First-principles data

[r2SCAN meta-GGA] Al2 B1 P3 (I-4m2, #119), +2.25% shear strain between [001] and [110]: energy relative to the unstrained cell = 2.146 meV/atom, shear stress = 1.758 GPa
[AM05] antiperovskite Sr3PbO (Pm-3m), +2% biaxial strain in the (110) plane: energy relative to the unstrained cell = 6.974 meV/atom, mean in-plane stress, positive in tension = 2.009 GPa